Calculations on a single Mo adatom on Cu(111) with Pt in a quarter of its top layer with DFT-PBEsol (remark: the same calculation in r2SCAN+rVV10 missed its lab check on metal adatoms; the added element's arrangement is assumed) yield an adsorption energy from the free atom (negative if bound) of -3.120 eV.
Calculations on a single P adatom on the Ir(111) surface with r2SCAN+rVV10 (remark: not checked against measurements) yield an adsorption energy from the free atom (negative if bound) of -5.740 eV.
Calculations on a single W adatom on the Al(111) surface with RPBE (remark: the same calculation in r2SCAN+rVV10 missed its lab check on metal adatoms; functionals disagree on its spin) yield an adsorption energy from the free atom (negative if bound) of -3.616 eV.
With RPBE, we obtain for a single Co adatom on the Mo(110) surface alloy with 25 at.% Al in the outermost layer (remark: the same calculation in r2SCAN+rVV10 missed its lab check on metal adatoms; functionals disagree on its spin; the added element's arrangement is assumed) an adsorption energy from the free atom (negative if bound) of -3.780 eV.
With HSE06+D3(BJ)//r2SCAN+rVV10, we obtain for a Cu monomer on bare GaN(10-10) (remark: the same calculation in r2SCAN+rVV10 missed its lab check on metal adatoms) an adsorption energy from the free atom (negative if bound) of -2.144 eV.
With RPBE, we obtain for a single Mo adatom on Ta(110) with Ag in a quarter of its top layer (remark: the same calculation in r2SCAN+rVV10 missed its lab check on metal adatoms; the added element's arrangement is assumed) an adsorption energy from the free atom (negative if bound) of -4.090 eV.
Calculations on a single Mo adatom on the Rh(111) surface with r2SCAN+rVV10 (remark: this method missed its lab check on metal adatoms; the slab's magnetism may be an artefact) yield an adsorption energy from the free atom (negative if bound) of -4.524 eV.
Calculations on a single Mo adatom on Au(100) with RPBE (remark: the same calculation in r2SCAN+rVV10 missed its lab check on metal adatoms; the adatom is metastable, as it's lower once it enters or rearranges the surface; functionals disagree on its spin) yield an adsorption energy from the free atom (negative if bound) of -2.562 eV.